Formula  Space group  Case  Method  Remark  Result
WRh2Al  P4/mmm  neutral Rh-on-Al antisite, 32-atom cell  PBEsol  -  density of states N(E) averaged over approximately EF ± 0.4 eV 0.504 states/eV per atom
IrV3Zr2  #166  Pt incorporated on the Ir sublattice, 25% Pt  WC  doubtful: the average over energy may be far from the value at the Fermi level itself, and can even change the other way  density of states N(E) averaged over approximately EF ± 0.4 eV 0.938 states/eV per atom
AlCu4Ca2Ge3  #21  -  r2SCAN+rVV10  -  density of states N(E) averaged over approximately EF ± 0.4 eV 0.370 states/eV per atom
BiSnAuAg4Sb  #24  -  PBEsol  -  density of states N(E) averaged over approximately EF ± 0.4 eV 0.347 states/eV per atom
Ag2TbSi2  #139  neutral Tb monovacancy, 25-atom cell  HSE06  -  density of states N(E) averaged over approximately EF ± 0.4 eV 0.215 states/eV per atom; spin polarization near EF 0.41 %; cell spin magnetic moment 24.15 μB; maximum local spin moment 6.073 μB
BiTeS2O  #129  neutral Te antisite on the Bi site, 40-atom cell  HSE06  -  density of states N(E) averaged over approximately EF ± 0.4 eV 0.143 states/eV per atom
Nb2CN  #187  neutral C monovacancy (site 2 of 2), 48-atom cell  r2SCAN  -  density of states N(E) averaged over approximately EF ± 0.4 eV 0.428 states/eV per atom
Al8LaCa3  #160  -  r2SCAN  -  density of states N(E) averaged over approximately EF ± 0.4 eV 0.485 states/eV per atom